Calculations on C on O's site next to C on O's site in monoclinic ZrO2 (P21/c) (charge +1, spin 1/2, on the O site with 3 Zr at a mean 2.09 Å and the O site with 3 Zr at a mean 2.09 Å, about C1 symmetry, nucleus: Zr with 6 O at 2.04 to 2.29 Å and 1 C at 2.36 Å, 3.27 Å from the atom with the most spin) with HSE (remark: hardly checked against measurements for such a metal; much of the isotropic part may be the PAW potential's error; the isotropic part is numerically unsure by about 3 MHz; the orbital term is left out, and may be large; the isotropic part lacks core polarization) yield a smallest-magnitude principal value of the ⁹¹Zr hyperfine tensor of -19.0 MHz, a ⁹¹Zr principal hyperfine coupling constant of intermediate magnitude of -20.2 MHz and a zirconium-91 principal hyperfine coupling (largest in magnitude) of -33.3 MHz.